| Crystal | Symmetry | Theory | r2SCAN-calculated gap including spin-orbit effects [eV] | measured |
|---|---|---|---|---|
| rhombohedral AlCl3·6H2O | R-3c | r2SCAN + SOC | 5.80 | - |
| monoclinic Ba2S2Se2Si | P21/m | r2SCAN + SOC | 2.90 | - |
| cubic Cs2I6MgPb | Fm-3m | r2SCAN + SOC | 2.09 | - |
| rhombohedral Cd3Cl8Hg | R-3m | r2SCAN + SOC | 2.89 | - |
| trigonal AgCeF6K | P-3 | r2SCAN + SOC | 0.68 | - |
| trigonal AsCdCl6Cs | P312 | r2SCAN + SOC | 3.75 | - |
| triclinic C16H18NO3P | P-1 | r2SCAN + SOC | 4.37 | - |
| C2H4BrN3 | P21/c | r2SCAN + SOC | 4.22 | - |
| trirutile zinc tantalate | - | r2SCAN + SOC | 3.43 | ZnTa2O6 (Pbcn): band gap 4.36 eV |
| K2Sn(BO3)2 | R-3m | r2SCAN + SOC | 3.17 | - |
| BaSrO2 | R-3m | r2SCAN + SOC | 2.98 | - |
| MgHgSe2 | P1 | r2SCAN + SOC | 1.31 | - |